LuCuO2 (No. 194) | r²SCAN | theoretical bandgap energy 2.76 eV
BiHfTaO6 (No. 33) | HSE | theoretical bandgap energy 4.83 eV